## K$_2$Na$_2$PoSe (P4/nmm)
PET-MAD-S 1.6+D3(BJ) (machine-learned potential) results
C$_{44}$: 8.11 GPa
Hill-averaged Poisson ratio: 0.291
longitudinal sound velocity v$_l$ (polycrystalline): 3.035 km/s
transverse wave speed c$_T$ in a polycrystalline solid: 1.649 km/s
Debye characteristic temperature from elastic data: 173.3 K

## TaMoCo$_5$Pt (P4/mmm)
MACE-MPA-0 (machine-learned potential) results
C$_{44}$: 150.7 GPa
Hill-averaged Poisson ratio: 0.279
longitudinal sound velocity v$_l$ (polycrystalline): 5.776 km/s
transverse wave speed c$_T$ in a polycrystalline solid: 3.198 km/s
Debye characteristic temperature from elastic data: 455.4 K

## ScTiCoIn (P4mm)
PET-OMat-S (machine-learned potential) results
C$_{44}$: 29.34 GPa
Hill-averaged Poisson ratio: 0.354
longitudinal sound velocity v$_l$ (polycrystalline): 4.653 km/s
transverse wave speed c$_T$ in a polycrystalline solid: 2.211 km/s
Debye characteristic temperature from elastic data: 284.7 K

## MnFe$_4$Al$_3$ (P4/mmm)
PET-OMat-S (machine-learned potential) results
C$_{44}$: 142.7 GPa
Hill-averaged Poisson ratio: 0.266
longitudinal sound velocity v$_l$ (polycrystalline): 6.855 km/s
transverse wave speed c$_T$ in a polycrystalline solid: 3.869 km/s
Debye characteristic temperature from elastic data: 566.3 K

## Pt2Mg3 (P-3m1)
PET-OMat-S (machine-learned potential) results
C$_{44}$: 35.25 GPa
Hill-averaged Poisson ratio: 0.313
longitudinal sound velocity v$_l$ (polycrystalline): 4.042 km/s
transverse wave speed c$_T$ in a polycrystalline solid: 2.109 km/s
Debye characteristic temperature from elastic data: 264.1 K

## PtAg$_5$ (P-62m)
EAM (force field) results
C$_{44}$: 28.68 GPa
Hill-averaged Poisson ratio: 0.356
longitudinal sound velocity v$_l$ (polycrystalline): 3.726 km/s
transverse wave speed c$_T$ in a polycrystalline solid: 1.761 km/s
Debye characteristic temperature from elastic data: 232.5 K

## CoAuCuSn$_3$ (P-3m1)
MACE-MPA-0 (machine-learned potential) results
C$_{44}$: 37.60 GPa
Hill-averaged Poisson ratio: 0.340
longitudinal sound velocity v$_l$ (polycrystalline): 3.679 km/s
transverse wave speed c$_T$ in a polycrystalline solid: 1.812 km/s
Debye characteristic temperature from elastic data: 224.0 K

## CdOsCl$_6$ (R-3)
SevenNet-0 (machine-learned potential) results
C$_{44}$: 9.82 GPa
Hill-averaged Poisson ratio: 0.310
longitudinal sound velocity v$_l$ (polycrystalline): 2.873 km/s
transverse wave speed c$_T$ in a polycrystalline solid: 1.506 km/s
Debye characteristic temperature from elastic data: 173.1 K

## Sr$_3$Fe$_2$O$_4$Br$_2$ (I4/mmm), on the lattice of Sr3Fe2O4Cl2
PET-OMat-S (machine-learned potential) results
C$_{44}$: 33.58 GPa
Hill-averaged Poisson ratio: 0.269
longitudinal sound velocity v$_l$ (polycrystalline): 5.035 km/s
transverse wave speed c$_T$ in a polycrystalline solid: 2.829 km/s
Debye characteristic temperature from elastic data: 363.3 K

## TiZnBi (I4/mmm)
PET-MAD-S 1.6 (machine-learned potential) results
C$_{44}$: 46.82 GPa
Hill-averaged Poisson ratio: 0.258
longitudinal sound velocity v$_l$ (polycrystalline): 3.951 km/s
transverse wave speed c$_T$ in a polycrystalline solid: 2.257 km/s
Debye characteristic temperature from elastic data: 272.8 K

## Sb$_3$Te$_3$O (P6$_3$/m)
MACE-MPA-0 (machine-learned potential) results
C$_{44}$: 4.60 GPa
Hill-averaged Poisson ratio: 0.364
longitudinal sound velocity v$_l$ (polycrystalline): 2.935 km/s
transverse wave speed c$_T$ in a polycrystalline solid: 1.357 km/s
Debye characteristic temperature from elastic data: 145.0 K

## Mn$_3$Co$_4$Pd (P-4m2)
PET-OMat-S (machine-learned potential) results
C$_{44}$: 98.85 GPa
Hill-averaged Poisson ratio: 0.277
longitudinal sound velocity v$_l$ (polycrystalline): 5.378 km/s
transverse wave speed c$_T$ in a polycrystalline solid: 2.985 km/s
Debye characteristic temperature from elastic data: 433.5 K

## ordered Sn$_{0.5}$Ge$_{0.5}$Pb$_2$ (P3m1)
PET-OMAD-S (machine-learned potential) results
C$_{44}$: 10.25 GPa
Hill-averaged Poisson ratio: 0.358
longitudinal sound velocity v$_l$ (polycrystalline): 2.449 km/s
transverse wave speed c$_T$ in a polycrystalline solid: 1.150 km/s
Debye characteristic temperature from elastic data: 115.8 K

## Ti$_5$Al$_2$CN$_2$ (R-3m)
MACE-MPA-0 (machine-learned potential) results
C$_{44}$: 121.2 GPa
Hill-averaged Poisson ratio: 0.216
longitudinal sound velocity v$_l$ (polycrystalline): 8.488 km/s
transverse wave speed c$_T$ in a polycrystalline solid: 5.106 km/s
Debye characteristic temperature from elastic data: 721.1 K

## Mn$_2$RuGa$_3$ (P4/mmm)
PET-OMat-S (machine-learned potential) results
remark: doubtful: it relaxed to a cell whose proportions differ from the given one's by over 8%
C$_{44}$: 52.40 GPa
largest normal-mode wavenumber at the simulation cell's Brillouin-zone center: 230.2 cm⁻¹
Hill-averaged Poisson ratio: 0.394

## Cd$_2$Hg$_4$S$_3$Se$_3$ (P3m1)
PET-MAD-S 1.6+D3(BJ) (machine-learned potential) results
C$_{44}$: 11.41 GPa
Hill-averaged Poisson ratio: 0.383
longitudinal sound velocity v$_l$ (polycrystalline): 3.203 km/s
transverse wave speed c$_T$ in a polycrystalline solid: 1.397 km/s
Debye characteristic temperature from elastic data: 156.2 K